crystal, space group, case, method, remark, result, observed
ordered Ge0.5SiSn0.5C, "P3m1, No. 156", +1.6% strain applied along the [11-20] axis, RPBE, -, density of states within about 0.4 eV of the Fermi level 0.125 states/eV per atom, -
Mn-Co compound MnCo, "P-6m2, No. 187", -3% strain applied along the [0001] axis, PET-MAD-S 1.6 (machine-learned potential), -, volume 10 Å³/atom, -
lanthanum rhodium germanide LaRhGe3, "I4mm, No. 107", (110)-plane biaxial strain: +2.4%, DFT (r2SCAN), -, strain normal to the (110) plane -1.812 %, -
rock-salt AgBr, Fm-3m, -0.5% biaxial strain in the (111) plane, DFT (r2SCAN), doubtful, hole mass (harmonic mean over directions) 0.572 m_e, "unstrained AgBr (Fm-3m): hole mass 0.79 m_e (single crystal, polaron mass; one of two values from band anisotropy, cyclotron resonance)"
PbHfO2S, "P4/mmm, No. 123", at 6 GPa, PET-OMat-S (machine-learned potential), without LO-TO splitting, highest zone-center phonon 523 cm-1, -
gallium telluride, -, "isolated sheet, biaxial in-plane strain ε = +1.5%", DFT (r2SCAN), -, ionization potential 5.5 eV, -
Sr2SnRuO6, I4/m, -, DFT (r2SCAN), -, largest spin moment on one atom 1.500 μB, -
Ga3AlSb4, Cc, -, DFT (r2SCAN), doubtful: it includes the strain energy of another functional's geometry, energy relative to the Pm order -0.058 meV/atom, -
ordered Mg0.5Cd0.5CoO2, "Pm, No. 6", -, DFT (r2SCAN), not the ground state, density 5.151 g/cm³; mean distance to the nearest neighbour 1.990 Å; lattice constant a 5.331 Å; lattice constant b 3.317 Å; lattice constant c 5.809 Å; β of the conventional cell 90.27 °, -
TaWCo3Cu, R3m, +1% biaxial strain in the (0001) plane, DFT-LDA, -, volume 12 Å³/atom, -
aluminum gallium nitride Al5Ga2N7, "R3m, No. 160", -, DFT-LDA, -, electron effective mass 0.39 m_e, -
ruthenium cobalt platinum silicide Ru2CoPtSi8, "R3m, No. 160", -, SevenNet-l3i5 (machine-learned potential), -, volume 15 Å³/atom, -